First-principles data

formula; space group; system; lab value; functional; result
ordered Sr0.5Ca0.5Ag; #38; -; -; DFT (r2SCAN); "unit-cell parameter a 4.690 angstrom; lattice constant b 4.282 angstrom; lattice constant c 11.64 angstrom; ρ 4.881 g/cm³; mean nearest-neighbor separation 3.056 angstrom"
intermetallic ZrTaAl; #74; -; -; DFT (r2SCAN); "unit-cell parameter a 5.323 angstrom; lattice constant b 5.451 angstrom; lattice constant c 7.933 angstrom; ρ 8.632 g/cm³; mean nearest-neighbor separation 2.839 angstrom"
ordered Sn0.5Ge0.5Se0.75Te0.25; #6; [010] axis strained uniaxially by +4.5%; -; r2SCAN+rVV10; "unit-cell parameter a 4.541 angstrom; lattice constant b 4.207 angstrom; lattice constant c 11.39 angstrom; ρ 5.704 g/cm³; mean nearest-neighbor separation 2.657 angstrom; shortest center-to-vertex distance in the Ge coordination polyhedron 2.538 angstrom"
V2CGe; P63/mmc; -; a = 3, c = 12.25 Å (MAX phase), density 6.5 g/cm³; DFT (r2SCAN); "unit-cell parameter a 3.001 angstrom; lattice constant c 12.04 angstrom; ρ 6.596 g/cm³; mean nearest-neighbor separation 2.177 angstrom; shortest center-to-vertex distance in the Ge coordination polyhedron 2.604 angstrom; maximum distance from Ge to its first-shell neighbors 2.604 angstrom"
CsAcTeSe; R3m; -; -; DFT (r2SCAN); "unit-cell parameter a 4.737 angstrom; lattice constant c 26.43 angstrom; ρ 5.495 g/cm³; mean nearest-neighbor separation 3.352 angstrom; shortest center-to-vertex distance in the Te coordination polyhedron 3.347 angstrom; maximum distance from Te to its first-shell neighbors 3.347 angstrom"
Si3C; #164; -; -; DFT (PBEsol); "unit-cell parameter a 3.370 angstrom; lattice constant c 11.78 angstrom; ρ 2.760 g/cm³; mean nearest-neighbor separation 2.017 angstrom"
lanthanum yttrium oxide (La2YO3); #164; -1.2% (0001) biaxial strain; -; DFT (r2SCAN); "unit-cell parameter a 3.472 angstrom; lattice constant c 9.096 angstrom; ρ 7.252 g/cm³; mean nearest-neighbor separation 2.434 angstrom; shortest center-to-vertex distance in the O coordination polyhedron 2.331 angstrom; maximum distance from O to its first-shell neighbors 2.696 angstrom"
MgHgS2; R-3m; +0.5% biaxial strain in the (0001) plane; -; DFT (r2SCAN); "unit-cell parameter a 3.962 angstrom; lattice constant c 21.48 angstrom; ρ 4.930 g/cm³; mean nearest-neighbor separation 2.389 angstrom; shortest center-to-vertex distance in the Mg coordination polyhedron 2.614 angstrom; maximum distance from Mg to its first-shell neighbors 2.614 angstrom"